Calculated properties

When 1.3×10²¹ cm⁻³ Tl-doped SiC (polytype 4H, P63mc, C-site dopant fraction 2.78%) (dopants: neutral and periodic, site: hexagonal, neighbors: 4 Si, lattice: undoped r2SCAN, site symmetry: 3m, SOC: off) is calculated with TASK on r2SCAN geometries (remark: not checked against measurements; another form is close in energy, and other methods may prefer it), the computed mean energy of the majority-spin Tl p level in the gap (above the valence band edge) is 1.64 eV, the computed bottom of the majority-spin Tl p level in the gap (above the valence band edge) is 1.12 eV, the computed top of the majority-spin Tl p level in the gap (above the valence band edge) is 2.36 eV, the filling of the majority-spin Tl p level in the gap is 94 % and the share on Tl of the majority-spin Tl p level in the gap is 32 %.